Q: What does DD-r2SCAN give for Sn on C's site next to a vacancy of C in C (Fd-3m) (net spin 1 μB at charge -1 and 0 μB at charge -2)?
A: The mass-weighted displacement ΔQ between the charge states (-1/-2) is 0.19 amu^½ Å and the largest displacement of an atom between the charge states (-1/-2) is 0.01 Å.

Q: What does HISS give for a N-for-O substitution (N_O) in rhombohedral lanthanum aluminium oxide (net spin 0 μB at charge +3 and 1 μB at charge +2, in a metastable form at charge +2) (remark: it has rearranged away from the named sites; one charge is never the lowest (negative U))?
A: The mass-weighted displacement ΔQ between the charge states (+3/+2) is 3.37 amu^½ Å and the largest displacement of an atom between the charge states (+3/+2) is 0.31 Å.

Q: What does HISS give for the C–vacancy complex (C_Al–V_O) in sapphire (aluminum(III) oxide) (net spin 1 μB at charge +2 and 0 μB at charge +1) (remark: one charge is never the lowest (negative U))?
A: The mass-weighted displacement ΔQ between the charge states (+2/+1) is 4.77 amu^½ Å and the largest displacement of an atom between the charge states (+2/+1) is 1.05 Å.

Task: estimate the HSE result for a Ta-for-Al substitution (Ta_Al) in wurtzite aluminium nitride (net spin 1 μB at charge +1 and 2 μB at charge 0).
Answer: mass-weighted displacement ΔQ between the charge states (+1/0) 2.02 amu^½ Å and largest displacement of an atom between the charge states (+1/0) 0.13 Å

Task: estimate the r²SCAN result for Si on Hf's site next to a vacancy of O in HfZrO4 (Pc) (on the O site with 2 Hf + 1 Zr neighbours at a mean 2.11 Å, net spin 0 μB at charge 0 and 1 μB at charge -1, in a metastable form at charge 0).
Answer: mass-weighted displacement ΔQ between the charge states (0/-1) 4.51 amu^½ Å and largest displacement of an atom between the charge states (0/-1) 0.62 Å

Q: What does HSE give for H interstitial near the SiO2–Si(111) interface (9.0 Å into the Si from interface 2, bonded to 2 Si at charge +1, bonded to 1 Si at charge -1) (remark: one site in one model; this method missed its lab check; includes rebonding)?
A: The mass-weighted displacement ΔQ between the charge states (+1/-1) is 5.1 amu^½ Å.

Q: What does HSE give for the Ga–vacancy complex (Ga_Zn–V_Zn) in indium gallium zinc oxide (No. 10) (with its cations ordered, net spin 1 μB at charge 0 and 0 μB at charge -1) (remark: one charge is never the lowest (negative U))?
A: The mass-weighted displacement ΔQ between the charge states (0/-1) is 2.66 amu^½ Å and the largest displacement of an atom between the charge states (0/-1) is 0.12 Å.

Q: What does r²SCAN give for the P–F complex (P_N–F_i) in wurtzite gallium mononitride (net spin 0 μB at charge +3 and 1 μB at charge +2, in a metastable form at charge +2) (remark: it has rearranged away from the named sites; one charge is never the lowest (negative U))?
A: The mass-weighted displacement ΔQ between the charge states (+3/+2) is 4.15 amu^½ Å and the largest displacement of an atom between the charge states (+3/+2) is 0.30 Å.

Q: What does DD-r2SCAN give for the Sc–C complex (Sc_Si–C_i) in 4H-carborundum (on the quasi-cubic site of Si, net spin 1 μB at charge 0 and 0 μB at charge -1, in a metastable form at charge -1)?
A: The mass-weighted displacement ΔQ between the charge states (0/-1) is 1.10 amu^½ Å and the largest displacement of an atom between the charge states (0/-1) is 0.10 Å.

Task: estimate the r²SCAN result for the O–H complex (O_N–H_i) in β-trisilicon tetranitride (on the N site with 3 Si neighbours at a mean 1.74 Å, net spin 0 μB at charge -2 and 1 μB at charge -3, in a metastable form at charge -2) (remark: it has rearranged away from the named sites; one charge is never the lowest (negative U); the pair isn't bound at some charges).
Answer: mass-weighted displacement ΔQ between the charge states (-2/-3) 2.38 amu^½ Å and largest displacement of an atom between the charge states (-2/-3) 0.24 Å

Q: What does HSE give for Zr on Si's site next to interstitial O in alpha-quartz SiO2 (P3221) (net spin 1 μB at charge -1 and 0 μB at charge -2, in a metastable form at charge -2)?
A: The mass-weighted displacement ΔQ between the charge states (-1/-2) is 12.30 amu^½ Å and the largest displacement of an atom between the charge states (-1/-2) is 2.15 Å.

Task: estimate the HSE result for Ag on Sn's site in rutile SnO2 (P42/mnm) (net spin 2 μB at charge -1 and 1 μB at charge -2).
Answer: mass-weighted displacement ΔQ between the charge states (-1/-2) 1.49 amu^½ Å and largest displacement of an atom between the charge states (-1/-2) 0.17 Å

Q: What does HSE give for the Au–O complex (Au_Si–O_i) in diamond cubic elemental silicon (net spin 0 μB at charge +1 and 1 μB at charge 0)?
A: The mass-weighted displacement ΔQ between the charge states (+1/0) is 1.48 amu^½ Å and the largest displacement of an atom between the charge states (+1/0) is 0.09 Å.

Q: What does HSE give for a C-for-O substitution (C_O) in m-zirconium(IV) oxide (on the O site with 3 Zr neighbours at a mean 2.09 Å, net spin 1 μB at charge +5 and 0 μB at charge +4, in a metastable form at charge +5) (remark: it has rearranged away from the named sites; one charge is never the lowest (negative U))?
A: The mass-weighted displacement ΔQ between the charge states (+5/+4) is 4.48 amu^½ Å and the largest displacement of an atom between the charge states (+5/+4) is 0.62 Å.

Task: estimate the DD-r2SCAN result for a C-for-O substitution (C_O) in hexagonal lanthanum sesquioxide (net spin 0 μB at charge +6 and 1 μB at charge +5, in a metastable form at charge +6) (remark: one charge is never the lowest (negative U); an unsure charge correction).
Answer: mass-weighted displacement ΔQ between the charge states (+6/+5) 3.15 amu^½ Å and largest displacement of an atom between the charge states (+6/+5) 0.38 Å

Task: estimate the HISS result for a Mg-for-Hf substitution (Mg_Hf) in hafnium(IV) oxide (No. 29) (net spin 1 μB at charge +1 and 0 μB at charge 0, in a metastable form at charge 0) (remark: the same atoms are lower as another defect).
Answer: mass-weighted displacement ΔQ between the charge states (+1/0) 3.24 amu^½ Å and largest displacement of an atom between the charge states (+1/0) 0.18 Å